Crystal & Symmetry & Case & Theory & Remark & Result \\
\hline
amorphous multicomponent oxide with In, Ga and Zn cations in a mole ratio of 1:2:1 & - & O atom (neighbours Ga at 1.82 Å (which has 4 O), Zn at 1.99 Å (4 O), In at 2.16 Å (4 O); 3.06 Å from the defect) at an O vacancy (charge +1; the missing O was bonded to 1 In and 2 Ga; nearest metals Ga at 1.7 Å, In at 1.8 Å, Ga at 2.8 Å, Zn at 3.3 Å and Ga at 3.4 Å) & HSE06 on r²SCAN geometries & a learned potential made the glass; this form is never the stable one in HSE06 & site-projected s spin magnetisation (PAW sphere) 0.006 electrons; p spin population ρ$_p$ inside the atom's PAW sphere 0.076 electrons \\
clean Ru(0001) surface & - & reaction Hf(NMe2)4 → Hf(NMe2)3* + NMe2* (Hf(NMe2)4 = tetrakis(dimethylamido)hafnium) at a full inhibitor layer of aniline (bound by aniline → C6H6N* + ½ H2; 1.9 per nm²), in-plane cell area 1.57 nm², pressure of the gas 10 Pa & transition-state theory on optB88-vdW//r²SCAN+rVV10 & not checked against measurements; from a constrained structure, not a true saddle; with estimated vibrations & log10 of the net turnover frequency in s⁻¹ at 150 °C, neglecting competing reactions -10.1; log10 of the net turnover frequency in s⁻¹ at 250 °C, neglecting competing reactions -9.5; log10 of the net turnover frequency in s⁻¹ at 350 °C, neglecting competing reactions -9.3 \\
monoclinic HfO$_2$ & - & W interstitial (W$_\text{i}$), charge +3, spin 1/2, about C1 symmetry, nucleus: O with 1 W at 2.03 Å and 3 Hf at 2.14 to 2.22 Å, 2.03 Å from the atom with the most spin & r²SCAN on HSE06 geometries & in a test radical the isotropic part was over 25% off the all-electron value & Fermi contact hyperfine coupling a$_{iso}$ of ¹⁷O -2.94 MHz; uniaxial hyperfine constant b of the oxygen-17 nucleus (A∥ = a + 2b) -4.40 MHz \\
Sb-doped m-Hf$_{0.5}$Zr$_{0.5}$O$_2$ (P21/c), 12.5 cat% Sb, with 3.12% compensating O vacancies & - & 0 GPa, Hf$_{14}$Zr$_{14}$Sb$_4$O$_{62}$ quasirandom supercell, single configuration & r²SCAN+rVV10 & - & average QTAIM atomic charge of Sb 1.99 e; average QTAIM atomic charge of Hf 2.72 e; average QTAIM atomic charge of Zr 2.69 e; average QTAIM atomic charge of O -1.35 e \\
cleavage of hydrogen from surface-bound AlH(CH$_3$)$_2$, with Al(CH$_3$)$_2$ and H both staying adsorbed, on θ-CuAl$_2$(001) terminated by aluminum & - & - & r²SCAN+rVV10//rev-vdW-DF2 & the same calculation in rev-vdW-DF2 missed its lab check & E$_{TS}$ − E$_{IS}$, with the adsorbed reactant as initial state 0.61 eV; energy of the activated complex relative to the reactant in the gas phase -1.10 eV \\
diamond cubic Si & Fd-3m & Ga on Si's site next to Ga on Si's site, charge -1, spin 1/2, about D3d symmetry, nucleus: Si with 4 Si at 2.36 Å, 6.54 Å from the atom with the most spin, mean of 6 alike & PBEsol on HSE06 geometries & the isotropic part lacks core polarization & A$_{iso}$(²⁹Si) -0.32 MHz; silicon-29 dipolar hyperfine coupling constant (A∥ − A$_{iso}$)/2 -0.58 MHz \\
amorphous Si$_3$N$_4$ with 4.3×10¹⁴ cm⁻² NH$_2$ and 4.3×10¹⁴ cm⁻² NH & - & HfCl4 adsorbed on a full inhibitor layer of dichlorodimethylsilane (bound by SiMe2Cl2 + H* → SiC2H6Cl* + HCl; 2.6 per nm²), less one molecule per cell,, 1.16 nm² supercell & optB88-vdW//r²SCAN+rVV10 & not checked against measurements; one patch of a glass that a learned potential made; the slab has a lower form & E$_{ads}$ of the molecule (negative = bound) -1.63 eV \\
a single Ti adatom on bare TiN(111), ending in Ti & - & unreacted with the surface & PBEsol & the same calculation in r2SCAN+rVV10 missed its lab check; the slab's magnetism may be an artefact & atomic binding energy to the surface, referenced to the atom in vacuum (positive if bound) 4.95 eV \\